formula & space group & case & method & remark & result \\
\hline
amorphous In-Ga-Zn oxide (In:Ga:Zn = 1:1:2) & - & O atom (neighbours Zn at 1.90 Å (which has 4 O), Zn at 1.92 Å (4 O), Zn at 1.97 Å (4 O), Zn at 2.05 Å (4 O)), defect-free, quenched sample 5, 1 eV broadening, energy scale calibrated to ZnO's measured peak & r²SCAN with a full core hole & such values missed their lab check; a learned potential made the glass & onset of the O K-edge absorption (where the cross-section reaches 0.25 Mb) 532.33 eV; centroid of the O K-edge absorption (over 528 to 548 eV) 538.87 eV; peak energy of the O K-edge absorption (1st of 3 peaks) 534.6 eV; peak energy of the O K-edge absorption (2nd of 3 peaks) 536.5 eV; peak energy of the O K-edge absorption (3rd of 3 peaks) 545.4 eV \\
the aqueous equilibrium [Cr(C3H2O4)(H2O)4]⁺ + C3H2O4²⁻ ⇌ [Cr(C3H2O4)2(H2O)2]⁻ + 2 H2O & - & ligand, in any protonation state: malonate & r²SCAN-D4/SMD//B3LYP-D4 with 12 explicit outer waters & the same calculation in ωB97M-V/SMD missed its lab check; the method's mean absolute error on like measurements is 2.9 log units & log10 of the binding constant at 25 °C 5.3 \\
amorphous In-Ga-Zn oxide (In:Ga:Zn = 2:1:2) & - & O atom (bonded to 1 In and 2 Ga; 3.10 Å from the defect) at an O vacancy (charge 0; the missing O was bonded to 2 Ga and 1 Zn; nearest metals Ga at 1.3 Å, Zn at 1.9 Å, Ga at 2.7 Å, Zn at 2.8 Å and In at 3.4 Å) & HSE06 on r²SCAN geometries & such values missed their lab check; a learned potential made the glass; includes a lasting rearrangement of the glass & quadrupole coupling C_Q of ¹⁷O 5.78 MHz \\
ordinary oxygen site in the vicinity of the interface of amorphous HfO$_{2}$ on amorphous In$_{2}$O$_{3}$ & - & 0.0 Å into the amorphous HfO2 from interface 1, total charge +1, reaction: O-H → H on another O, sought towards the channel's middle & r2SCAN & one path at one site in one model; the top is that of the reactants' approach, before the bond breaks; may include a change elsewhere in the stack; not checked against measurements & forward barrier 0.20 eV; reverse barrier 0.76 eV \\
a-In-Zn-O (cation ratio In:Zn = 2:1) & - & O atom (bonded to 4 In; 3.48 Å from the defect) at an O vacancy holding one H (charge +1; as H on metal; the missing O was bonded to 2 In and 2 Zn; nearest metals Zn at 2.2 Å, Zn at 2.3 Å, In at 2.3 Å, In at 2.6 Å and In at 3.0 Å) & r2SCAN & not checked against measurements; a learned potential made the glass; without the cell's charged background, about 0.2 eV higher per unit of positive charge; with the core hole its sign may differ & initial-state O 1s binding-energy shift (relative to its element's mean in the defect-free film) -0.21 eV; initial-state O 1s binding-energy shift (relative to the same atom without the defect) 0.00 eV \\
amorphous InGaZnO_x (In/Ga/Zn molar ratio 3/2/1) & - & In atom (bonded to 5 O; 2.83 Å from the defect) at interstitial H (charge +1; as a hydroxyl; nearest metals Ga at 2.5 Å, In at 2.6 Å, In at 2.8 Å, In at 3.1 Å and In at 3.3 Å) & HSE06 on r²SCAN geometries & such values missed their lab check, which had only other elements; a learned potential made the glass & quadrupole coupling C_Q of ¹¹⁵In 120 MHz \\
clean Co(0001) & - & surface Co atom (bonded to 9 Co, and to N of the adsorbate; 0.2 Å above the adsorbate-free surface's top heavy atom; one of 2 alike) beside intact adsorbed benzotriazole, coverage 1.19 per nm² & r²SCAN ΔSCF on r²SCAN+rVV10 geometries & its lab check passed, but had no case like this; about the mean of a spin-split line & core-level Co 2p3/2 binding-energy shift (relative to the substrate's own line) -0.07 eV; initial-state part of the Co 2p3/2 shift (relative to the substrate's own line) -0.14 eV; final-state (screening) part of the Co 2p3/2 shift (relative to the substrate's own line) 0.07 eV \\
HfB2 & P6/mmm & interstitial Pt & PBEsol on r²SCAN geometries & not checked against measurements; may not be converged with the cell's size; it pushes an atom of B off its site & solution energy (against bulk Pt) 8.32 eV \\
NbOI$_{2}$ monolayer (NbOI$_{2}$ structure type) & - & at -1% biaxial strain, uniform polarization reversal at fixed lattice, s is the path length over all atoms & r²SCAN+rVV10 & not checked against measurements & polar displacement of the metals along the metal-oxygen chain axis at s = 0.05 Å 0.02 Å; polar displacement of the metals along the metal-oxygen chain axis at s = 0.1 Å -0.01 Å; polar displacement of the metals along the metal-oxygen chain axis at s = 0.16 Å -0.04 Å; polar displacement of the metals along the metal-oxygen chain axis at s = 0.2 Å -0.02 Å; polar displacement of the metals along the metal-oxygen chain axis at s = 0.24 Å 0.00 Å \\
Re substituting for Ni in amorphous Ni$_{50}$Ta$_{50}$ & - & mean over sites & RPBE on r²SCAN geometries & the same calculation in r2SCAN missed its lab check; a learned potential made the glass; only 2 sites gave a value; sites were chosen for an easy hop of the host's atom & activation energy of the vacancy hop relative to Ni's own (barrier difference less binding) -0.24 eV \\
interstitial O in amorphous In-Ga oxide (In:Ga = 1:5) & - & at a site where it rests at charge 0 as a peroxide ion, with O bonded to Ga at 2.00 Å, Ga at 2.09 Å, and O bonded to Ga at 1.87 Å, Ga at 1.99 Å & HISS & a learned potential made the glass; not checked against measurements, and a related check on crystals missed; one site in one model; includes a lasting rearrangement of the glass & transition level below conduction band (0/-2) 1.81 eV; transition level above valence band (0/-2) 2.37 eV \\
molybdenum & Im$\bar{3}$m, no. 229 & random substitution of molybdenum by platinum, 12.0 per 100 lattice sites & PBEsol & - & root-mean-square displacement of the atoms from their lattice sites 0.11 Å; largest principal strain against the perfect crystal at equal volume (in any cell, uncertain by up to 2 points) 0.5 % \\
an As vacancy near the interface of pseudomorphic In0.5Al0.5As on In0.5Ga0.5As(001) & - & 6.6 Å into the In0.5Ga0.5As from interface 1, at a site bonded to 2 Ga + 2 In & HSE06 & one site in one model; one charge is only metastable; this method missed its lab check & vertical level above valence band of In0.5Ga0.5As (charge +1 to 0) 1.21 eV; relaxation energy after the vertical transition (charge +1 to 0) 0.43 eV; vertical level above valence band of In0.5Ga0.5As (charge 0 to +1) 0.37 eV; relaxation energy after the vertical transition (charge 0 to +1) 0.41 eV; mass-weighted displacement ΔQ between the charge states (+1/0) 6.1 amu^½ Å \\
zirconium trialuminide & I4/mmm, no. 139 & D023 structure, in shear on (010) along [100], other stresses relaxed & r2SCAN & - & distance between the Zr-Al neighbours that the load stretches most (at 17.5% shear strain) 3.148 Å; distance between the Zr-Al neighbours that the load stretches most (at 21% shear strain) 3.224 Å; distance between the Zr-Al neighbours that the load stretches most (at 24.5% shear strain) 3.304 Å; distance between the Zr-Al neighbours that the load stretches most (at 28% shear strain) 3.387 Å; distance between the Zr-Al neighbours that the load stretches most (at 29.8% shear strain) 3.430 Å; distance between the Zr-Al neighbours that the load stretches most (at 31.5% shear strain) 3.482 Å \\
Mg GB diffusion in fcc Rh (along the Σ7 (321)[$\bar{1}$11] symmetric tilt GB) & - & - & RPBE & the same calculation in r2SCAN missed its lab check & energy of the substitutional Mg above the most stable state of Mg there 0.00 eV; energy of the pair of substitutional Mg and a vacancy on Rh sites above the most stable state of Mg there 0.45 eV; energy of the Mg interstitial or interstitialcy above the most stable state of Mg there 1.35 eV \\
aluminum nitride & - & Y-Mg pair (Y$_{\mathrm{Al}}$–Mg$_{\mathrm{Al}}$), charge 0, spin 1/2, about Cs symmetry, nucleus: Mg with 4 N at 1.98 to 2.12 Å, part of the defect, 2.12 Å from the atom with the most spin & r²SCAN on HSE06 geometries & - & quadrupole coupling eQVzz/h of ²⁵Mg 14.9 MHz; net spin on the atom (in its Voronoi cell) 0.001 electrons \\
Cu(P(CH3)3)(acac) adsorbed on Al/Cu-terminated η2-CuAl(001) (axes b < c < a) & - & acac: acetylacetonate & rev-vdW-DF2 & this method missed its lab check & adsorption energy (negative if bound) -3.27 eV; formation energy (against Cu(s), CH4(g), H2O(g), PH3(g) and H2(g)) 3.74 eV \\
otherwise H-covered Si(110) & - & band of the bend of SiH bonded to three Si (the lower in wavenumber of 2 such; 2 modes per cell) at the reacting site after the step Ge2H6(g) → GeH3* + GeH3* (at two bonded surface atoms (bare Si and bare Ge)), 1.3 nm² cell & PBEsol & not checked against measurements; the product may have lower forms; rough, from few k-points & infrared intensity (per cell, summed over both in-plane directions) 470 km/mol \\
bilayer of GaSe-type Ga2SSe (S-Ga-Ga-Se from the bottom) on GaSe-type Ga2SSe (Se-Ga-Ga-S from the bottom) sliding from AbbA BaaB to AbbA CbbC stacking & - & sites lettered from the bottom, anions in capitals & rev-vdW-DF2 & not checked against measurements & lattice constant (fixed at the lone layer's) 3.693 Å \\
protolytic elimination of HF from Ga(CH$_{3}$O)$_{2}$F + CH$_{3}$OH to form Ga(CH$_{3}$O)$_{3}$ in the gas phase & - & - & r²SCAN-D4//ωB97X-D3(BJ) & - & reaction enthalpy at 298 K 31.1 kJ/mol \\
the gas-phase abstraction MoH2(EtCp)2 + O → MoH(EtCp)2 + OH & - & - & PW6B95-D3(BJ)//ωB97X-D3(BJ) & the same calculation in ωB97M-V missed its lab check on transition metals' reaction enthalpies & reaction enthalpy at 298 K -148.1 kJ/mol \\
amorphous InGaZnO_x (In/Ga/Zn molar ratio 4/2/3) & - & Ga atom (neighbours O at 1.82, 1.87 and 1.89 Å; H at 1.58 Å; nearest metal Zn at 3.20 Å; 1.58 Å from the defect) at an O vacancy with one H 3.4 Å away (charge -1; as H on metal; the missing O was bonded to 1 In, 1 Ga and 2 Zn; the metals nearest to the vacant site are In at 1.4 Å, In at 2.1 Å, In at 2.1 Å, Zn at 3.0 Å and Ga at 3.4 Å) & LAK ΔSCF on r²SCAN geometries & not checked against measurements; a learned potential made the glass; metals trap two of the electrons, and in HSE06 such forms are almost never as stable as charge +1; without the cell's charged background, about 0.2 eV higher per unit of positive charge & core-level Ga 2p binding-energy shift (relative to its element's mean in the defect-free film) 0.22 eV \\
zinc(II) oxide & - & N-Ag pair (N$_{\mathrm{O}}$–Ag$_{\mathrm{Zn}}$), in its lowest form at each charge & DD-r²SCAN & not checked against measurements & transition level above valence band (0/-1) 1.69 eV; pressure coefficient of the transition level's height above the valence band (0/-1) -1 meV/GPa; pressure coefficient of the transition level's depth below the conduction band (0/-1) 17 meV/GPa \\
one P atom on a free-standing trigonal-prismatic (1H) MoS$_{2}$ monolayer with one upper-plane S atom exchanged for O & - & - & r²SCAN+rVV10 & r2SCAN+rVV10 missed the one such barrier measured; bonds of the sheet break open; a trap on the path costs more to leave; the atom probably desorbs more easily than it passes & barrier to pass through the sheet from where it lands (from above) 3.49 eV; barrier to pass through the sheet from where it lands (from below) 3.40 eV \\
interstitial H in amorphous In-Hf-Zn-O with an In:Hf:Zn atomic ratio of 3:1:2 & - & 145-atom sample no. 5 & HSE06 (relaxed in HSE06) & a learned potential made the glass; not checked against measurements; the RPA puts such levels lower in energy & transition level below conduction band (+1/-1, between each charge's most stable site, counting only the hydride at -1) -0.59 eV; transition level below conduction band (+1/-1, between each charge's most stable site) -0.16 eV \\
amorphous InGaZnO_x (In/Ga/Zn molar ratio 4/1/1) & - & O atom (bonded to 3 In; 3.94 Å from the defect) at interstitial H (charge -1; as H on metal; nearest metals Zn at 1.8 Å, In at 1.8 Å, Zn at 3.2 Å, Ga at 3.4 Å and Ga at 3.7 Å) & r2SCAN & such values missed their lab check; a learned potential made the glass; usually not the lowest form at this charge; includes a lasting rearrangement of the glass & quadrupole coupling C_Q of ¹⁷O 4.03 MHz; field-gradient asymmetry η 0.53 \\
wurtzite cadmium selenide & P6$_{3}$mc, no. 186 & Sc atom occupying a Cd lattice site & HSE06 & a further charge may be stable; this method missed its lab check & highest stable charge 1 e; lowest stable charge 0.00 e \\
gas-phase reaction Hf(MeCp)2(CH3)2 + cyclo[NHSiH2NHSiH2] → Hf(NHSiH2NHSiH2(cyclo[C(CH3)CHCHCHCH]))(MeCp)(CH3)2 & - & second reactant: a molecular model of a silazane ring of two Si; surface modeled: silicon nitride & ωB97M-V//ωB97X-D3(BJ) & not checked against measurements; a structure keeps a stray imaginary mode; a lower saddle may exist & activation enthalpy at 298 K (from separated reactants, singlet path) 125.4 kJ/mol \\
bare Pt(111) & - & ordered monolayer of the phosphonic acid C10H6F17O3P (R-PO(OH)2 → RPO3H* + ½ H2, R = 1H,1H,2H,2H-perfluorodecyl), 3 molecules per nm², 1 per cell & optB88-vdW on rev-vdW-DF2 geometries & not checked against measurements; noisy by about 0.05 eV & work function of the uncoated surface 5.99 eV \\
low-density amorphous structure of InGaZnO$_{4}$ at 5.24 grams per cubic centimetre & - & O atom (bonded to 1 In and 2 Ga; 3.47 Å from the defect) at an O vacancy with one H 4.2 Å away (charge -1; as H on metal; the missing O was bonded to 2 In and 1 Zn; the metals nearest to the vacant site are In at 1.6 Å, In at 1.8 Å, Zn at 2.2 Å, Zn at 2.6 Å and In at 3.4 Å) & HSE06 on r²SCAN geometries & such values missed their lab check; a learned potential made the glass; metals trap two of the electrons, and in HSE06 such forms are almost never as stable as charge +1 & quadrupole coupling C_Q of ¹⁷O 4.74 MHz \\
the gas-phase protolysis AlH2(C2H5) + H2 → AlH3 + C2H6 & - & - & transition-state theory with Eckart tunneling on ωB97M-V//ωB97X-D3(BJ) & this method missed its lab check on rates & log10 of the rate constant in cm³ molecule⁻¹ s⁻¹ (100 °C, high-pressure limit) -26.4; log10 of the rate constant in cm³ molecule⁻¹ s⁻¹ (200 °C, high-pressure limit) -23.5; log10 of the rate constant in cm³ molecule⁻¹ s⁻¹ (300 °C, high-pressure limit) -21.6; log10 of the rate constant in cm³ molecule⁻¹ s⁻¹ (400 °C, high-pressure limit) -20.2 \\
MgZnSe2 & P-4m2 & Nb on Zn's site, an ordered alloy & DD-RSH-CAM & - & zero phonon line (electron capture at charge +2) 2.82 eV; relaxation energy (electron capture at charge +2) 0.42 eV; mean phonon energy (electron capture at charge +2) 31 meV; lower bound on the Huang Rhys factor (electron capture at charge +2) 13.6; classical barrier to nonradiative capture (electron capture at charge +2) 3.48 eV; emission peak if radiative (electron capture at charge +2) 2.40 eV \\